Computed values

Formula & Symmetry & System & Method & Remark & Result & lab value \\
\hline
Cu3N & Pm-3m & Ga substituting for Cu, 1 in 24 & HSE06 & - & theoretical gap between the highest occupied and lowest unoccupied levels 0.195 eV & - \\
Au1 In3 Pd5 & P6$_{3}$/mcm, No. 193 & point defect Li$_{\mathrm{Pd}}$ (14-fold site), 1 out of 20 & PBEsol & - & DOS within ~0.4 eV of E$_{F}$ 0.363 states/eV per atom & - \\
In2 Pd1 (111) & Fm$\bar{3}$m, No. 225 & 7.3 Å slab & PBEsol & doubtful & DOS within ~0.2 eV of E$_{F}$ 0.470 states/eV per atom & - \\
Fe1 Ir1 Ti2 & P4/mmm, No. 123 & point defect V$_{\mathrm{Ti}}^{0}$, supercell size: 32 atoms, reference: pure elements & PBEsol & - & E$_{f}$ 2.63 eV & - \\
CsPbI3 & Cmcm & - & PBEsol & - & bulk modulus B 15 GPa & CsPbI3 (orthorhombic Pnma): bulk modulus = 27.7 GPa (298 K, synchrotron XRD) \\
Al1 Ga2 In3 N6 & R3, No. 146 & point defect Cd$_{\mathrm{Ga}}$ (site 1 of 2), 1 out of 4 & SCAN+rVV10 & doubtful: the moment doesn't fit the electron count, so bands are partly filled on this k-mesh & total spin moment per cell 0.749 μB; largest local magnetic moment (spin contribution) 0.107 μB & - \\
gallium-III (110) & I4/mmm, No. 139 & 10.0 Å slab & r2SCAN & - & work function φ 4.38 eV & Ga (Cmce): work function = 4.35 eV (polycrystal, 273 K, photoemission) \\
magnesium orthosilicate & Cmc2$_{1}$, No. 36 & point defect Ir$_{\mathrm{Mg}}$ (4-fold site), 1 out of 12 & PBEsol & - & total spin moment per cell 1 μB; largest local magnetic moment (spin contribution) 0.538 μB & - \\